{"formula": "Ti₂SiGe₃", "sg": "Amm2, #38", "xc": "r²SCAN", "density [g/cm³]": 6.071, "mean distance to the nearest neighbour [Å]": 2.722, "lattice constant a [Å]": 4.689, "lattice constant b [Å]": 4.703, "lattice constant c [Å]": 8.475, "mean distance from the Ti site to its 10 nearest neighbours [Å]": 2.754}